Simulation summary

DFT-r2SCAN gives neutral Mg(Pt) (site 3 of 5) in Pt₁₂Mg₃Ge (P4/mmm) (pure-element reservoirs, 32-atom supercell) a defect formation energy of -0.71 eV.
DFT-r2SCAN predicts that neutral v(Yb) in RuYb₂H₆ (Fm3̄m) (pure-element reservoirs, 36-atom supercell) has a defect formation energy of 7.53 eV.
DFT-r2SCAN gives the (110) surface of Ba2CdAsBi (Cmc21) (13.7 Å film) an electron affinity of 1.96 eV.
r2SCAN+SOC gives TaTi₂ZrGe₂ (P4mm) a mean density of states in a window of roughly ±0.4 eV centred on EF of 0.664 states/eV per atom.